DFT results

Q: What does HSE give for a Si vacancy with added 3 H near the interface of SiO2 on 4H-SiC(11-20) (depth 2.3 Å in 4H-SiC, interface 1) (remark: one site in one model; the defect moves or rebonds away from this site; its rebonding leaves an atom further out short of a bond; not checked against measurements)?
A: The E_bind(3 H) referenced to free atoms, positive for binding, q = +1 for both initial and final states is 8.82 eV, the binding energy (positive if bound) relative to 3 free H atoms (Fermi level at the VBM of 4H-SiC) is 7.95 eV and the binding energy (positive if bound) relative to 3 free H atoms (Fermi level at mid-gap of 4H-SiC) is 10.71 eV.

Task: estimate the HISS result for defect complex V_Al + 3 H near the heterointerface of an amorphous Al2O3 film on amorphous InGaZnO4 (1.8 Å deep in a-Al2O3, measured from interface 1) (remark: one site in one model; includes a wider rearrangement of the stack; not checked against measurements).
Answer: energy released on binding 3 free H atoms, for EF = E_CBM of amorphous InGaZnO4 10.02 eV